[r2SCAN meta-GGA] In-Ga-Zn oxide (amorphous, 10:1:1 metal atomic ratio), O atom (bonded to 4 In at 2.15 to 2.32 Å), no defects, quench #4 (remark: such values missed their lab check; a learned potential made the glass): quadrupole coupling C_Q of ¹⁷O = 4.63 MHz, field-gradient asymmetry η = 0.13